At the SevenNet-l3i5 (machine-learned potential) level, Ti₆AgSe₈ (space group R3̄) shows a B_0 of 41 GPa.

According to rVV10, iron tetrafluoride (FeF₄) (space group I4̄2m) has a maximum site-projected spin moment of 2.922 μB.